DFT results

[hybrid DFT (HSE06)] α-quartz SiO2, Zr_Si–Vac_Si, charge -1, spin 1/2, about C1 symmetry, nucleus: O with 1 Si at 1.59 Å and 1 Zr at 2.10 Å, part of the defect, 2.66 Å from the atom with the most spin: integrated p spin density inside the atomic PAW sphere = 0.022 electrons
[hybrid DFT (HSE06)] monoclinic HfO2 in No. 14, Vac_Hf–Vac_O, charge -1, spin 1/2, on the O site with 3 Hf at a mean 2.08 Å, about C1 symmetry, nucleus: O with 3 Hf at 2.05 to 2.15 Å, 2.59 Å from the atom with the most spin (remark: this charge is never the stable one): integrated p spin density inside the atomic PAW sphere = 0.037 electrons
[hybrid DFT (HSE06)] wurtzite GaN in No. 186, Li_Ga defect, charge +1, spin 3/2, about Cs symmetry, nucleus: Li with 4 N at 1.95 to 2.20 Å, part of the defect, 2.13 Å from the atom with the most spin (remark: a lower, rearranged state exists; the ground state is unsure): integrated p spin density inside the atomic PAW sphere = 0.015 electrons
[hybrid DFT (HSE06)] InGaZnO4 in P2/m, Al on Ga's site next to a vacancy of Zn, Ga and Zn ordered in rows, charge -1, spin 1/2, about C1 symmetry, nucleus: O with 1 Ga at 1.90 Å and 1 Zn at 1.99 Å, with the most spin (remark: this charge is never the stable one): integrated p spin density inside the atomic PAW sphere = 0.684 electrons
[hybrid DFT (HSE06)] sapphire (Al2O3), C_Al–N_O, charge +1, spin 1/2, about C1 symmetry, nucleus: O with 3 Al at 1.80 to 1.93 Å, 2.49 Å from the atom with the most spin (remark: this charge is never the stable one): integrated p spin density inside the atomic PAW sphere = 0.192 electrons
[hybrid DFT (HSE06)] β-Si3N4 in No. 176, As_N defect, charge +1, spin 1/2, on the N site with 3 Si at a mean 1.73 Å, about C3h symmetry, nucleus: N with 3 Si at 1.71 to 1.74 Å, 3.01 Å from the atom with the most spin, mean of 6 alike (remark: this charge is never the stable one): integrated p spin density inside the atomic PAW sphere = 0.008 electrons
[hybrid DFT (HSE06)] sinoite (Si2N2O), Vac_O defect, charge -1, spin 1/2, about C1 symmetry, nucleus: O with 2 Si at 1.63 Å, 3.64 Å from the atom with the most spin: integrated p spin density inside the atomic PAW sphere = 0.015 electrons